Simulation summary

formula & system & method & remark & result \\
\hline
hydroxylated m-ZrO2(-111) surface (4.5 bridging OH/nm²) & reaction C4H12NOSi* + H* → C4H13NOSi at a full inhibitor layer of bis(dimethylamino)dimethylsilane (bound by SiMe2(NMe2)2 + H* → SiC4H12N* + C2H7N; 2.3 per nm²), simulation cell cross-section 1.33 nm² & transition-state theory on r²SCAN+rVV10 & this method missed its lab check on layers' densities and losses & Arrhenius activation energy of the forward reaction (250 °C) 0.67 eV; log10 of the prefactor of the forward reaction in s⁻¹ (250 °C) 12.8; log10 of the rate constant of the forward reaction in s⁻¹ (250 °C) 6.3; log10 of the reverse rate constant in s⁻¹ (250 °C) 12.9; Arrhenius activation energy of desorption of the gaseous product (250 °C) 1.67 eV; log10 of the prefactor of desorption of the gaseous product in s⁻¹ (250 °C) 20.3 \\
a-HfO2 with a surface OH coverage of 6.7 per nm² & reaction [C5H13O2Si]* + HfCp(NMe2)3 → NMe2* + [C5H13O2Si]Hf(C5H5)(NMe2)2* (HfCp(NMe2)3 = (cyclopentadienyl)tris(dimethylamido)hafnium) at a full inhibitor layer of trimethoxy(propyl)silane (bound by Si(nPr)(OMe)3 + H* → SiC5H13O2* + CH4O; 2.5 per nm²), supercell area 1.19 nm², p_gas = 10 Pa & transition-state theory on HSE06-D3(BJ)//r²SCAN+rVV10 & not checked against measurements; from a constrained structure, not a true saddle; one patch of a glass that a learned potential made; the final products' energy is unknown; with estimated vibrations & log10 of the net rate per site in s⁻¹, ignoring competing reactions (150 °C) -37.7; log10 of the net rate per site in s⁻¹, ignoring competing reactions (250 °C) -31.8; log10 of the net rate per site in s⁻¹, ignoring competing reactions (350 °C) -27.9 \\
α-cristobalite SiO2(101) with 4.9 single silanols per nm² & etch step (*O)3Zr(OH) + HF(g) + H2O(g) → (*O)3ZrF + H2O(g) + H2O(g) (HF replacing OH, with H2O as the proton's relay; Zr in place of the reacting Si atom), 1.63 nm² cell & r²SCAN+rVV10 & not checked against measurements & reaction energy (from the separated reactants to the separated products) -0.51 eV; reaction energy (from the separated reactants to the adsorbed products, before desorption) -1.66 eV; desorption energy of both gaseous products 1.15 eV \\
a-Al2O3 with a surface OH coverage of 7.2 per nm² & reaction OH* + tBuCOOH → O2CtBu* + H2O (tBuCOOH = pivalic acid), simulation cell cross-section 1.11 nm² & ωB97M-V//r²SCAN+rVV10 & r2SCAN+rVV10 missed its lab check on barriers; one patch of a glass that a learned potential made; the slab has a lower form & transition-state energy (relative to the separated reactants) -1.28 eV \\